PET-MAD-S 1.6+D3(BJ) (machine-learned potential) predicts that monoclinic SnPI in No. 8 (remark: without LO-TO splitting) has a highest phonon wavenumber at q = 0 (without LO–TO splitting) of 325 cm^-1.